ZnEt₂ on the pristine RuO₂(110) surface (not dissociated, surface concentration 0.85E14 cm-2) was studied in vdW-DF2 (remark: at best metastable, as a reacted form is lower in r2SCAN+rVV10), where its shortest bond from adsorbate Zn to surface Ru equals 2.92 Å.